First-principles data

formula & case & theory & remark & decadic logarithm of the forward rate coefficient in s⁻¹ at 200 °C & decadic logarithm of the forward rate coefficient in s⁻¹ at 300 °C & decadic logarithm of the forward rate coefficient in s⁻¹ at 400 °C & log10(reaction probability per collision from the gas) at 300 °C, site blocking by the layer ignored \\
\hline
reaction Si2Cl6* → 2 SiCl3* on Ni/Si-terminated NiSi(111) precovered with 1.9 acac per nm² & 1.54 nm² cell, acac: acetylacetonate & harmonic transition-state theory on optB88-vdW//rev-vdW-DF2 & the same calculation in rev-vdW-DF2 missed its lab check on clean surfaces' barriers; DFT didn't follow the whole path; may be too fast, as any rise to the separated fragments isn't counted; further bonds break past the saddle & 0.4 & 2.4 & 3.9 & -7.4 \\